Simulation summary

V3Rh4Ga in P21 / r²SCAN / states at the Fermi level 0.47 per eV per atom
V12AlGe3 in Pmmm / r²SCAN / states at the Fermi level 1.18 per eV per atom
La2FePtN in P4/mmm / r²SCAN / states at the Fermi level 0.54 per eV per atom
ScHf2Rh3 in P4/mmm / r²SCAN / states at the Fermi level 0.80 per eV per atom
Ca2Ni4RhSb3 in P-4m2 / r²SCAN / states at the Fermi level 0.79 per eV per atom
BiSb9 in Cm / r2SCAN+rVV10 / states at the Fermi level 0.038 per eV per atom
Mg4RhPd2 in Cmmm / r²SCAN / states at the Fermi level 0.34 per eV per atom
AgAu12In6 in P-1 / r²SCAN / states at the Fermi level 0.33 per eV per atom
LaHfTiIr2 in I-4m2 / r²SCAN / states at the Fermi level 0.92 per eV per atom
Y4Co in Fdd2 / r²SCAN / states at the Fermi level 0.93 per eV per atom
KFeTiSe3 in P21/m / r²SCAN / states at the Fermi level 0.26 per eV per atom
Ti2Pd9Sb in P4/mmm / r²SCAN / states at the Fermi level 0.40 per eV per atom